[GAM] CoNi₂Pt₃ (Cmmm), (010) face, 11.4 Å film: computed energy band gap = 0.00 eV
[GW (G0W0 from HSE06)] O₁₄PbSrTi₆ (Pm): computed energy band gap = 4.00 eV
[HSE06] ordered BaZnSi₀.₅Sn₀.₅ (P6̄m2), (112̄0) face, 4.5 Å film: computed energy band gap = 0.88 eV
[LDA] AsCuZn (F4̄3m), (110) face, 4.1 Å film: computed energy band gap = 0.15 eV